Simulation summary

formula; symmetry; case; theory; remark; surface energy per unit area [J m-2]
Al2Cs4O6; P2/m, No. 10; (201) surface plane; r²SCAN; -; 0.45
SrTiPd2Sb2; I-42d; (001) surface; r²SCAN; may be polar; 0.96
RuAsSe; P-1; (001) surface; r2SCAN+rVV10; -; 1.27
KNaAl2Sb8; Pmn21; (011) surface; r2SCAN+rVV10; perhaps lowered by a distortion; 0.55
LiPSe4Zn; I-4, No. 82; (101) surface plane; r2SCAN+rVV10; -; 0.39
AsHgPd; I4/mmm, No. 139; (110) surface plane; PBEsol; -; 0.74
LaZn10Al; I41/amd; (210) surface; r²SCAN; -; 1.05
NiTi2; Fd-3m, No. 227; (111) surface plane; r²SCAN; -; 2.15
C3Nb4Si MAX phase; -; (10-12) surface plane; r²SCAN; -; 2.17
BeS9Si4; P42/mnm, No. 136; (101) surface plane; r²SCAN; -; 0.09
B3Li2Mg; P63/mmc, No. 194; (11-20) surface plane; r2SCAN+rVV10; -; 1.08
AlAs4GaHgSi; I-4, No. 82; (001) surface plane; r²SCAN; -; 0.73
AlLa2O6Sc; P21/c, No. 14; (010) surface plane; r²SCAN; -; 1.37
CdBeTe2; I-42d; (110) surface; r2SCAN+rVV10; -; 0.45
cadmium diarsenide; I4122, No. 98; (211) surface plane; r²SCAN; may be polar; 0.63
Mo5Rh2Ti3; P4/mmm, No. 123; (001) surface plane; r²SCAN; -; 2.35
CsAgSe; Cmcm; (110) surface; r2SCAN+rVV10; -; 0.25
As8O12S10; Cm, No. 8; (001) surface plane; r2SCAN+rVV10; -; 0.09
B2MoO6; C2, No. 5; (100) surface plane; r²SCAN; -; 0.19
Zr10Ir9AuGe2Sb8; Cm; (010) surface; r2SCAN+rVV10; may be polar; 1.97
AuGa2Ge7Ir8Ta9; P3m1, No. 156; (0001) surface plane; r²SCAN; may be polar; 1.98
BBiCu2S4; P3121, No. 152; (10-10) surface plane; r²SCAN; -; 0.30
thionyl fluoride; Cm, No. 8; (130) surface plane; r2SCAN+rVV10; perhaps lowered by a distortion; 0.11
As2BeGe; Pmc21, No. 26; (010) surface plane; r²SCAN; -; 0.51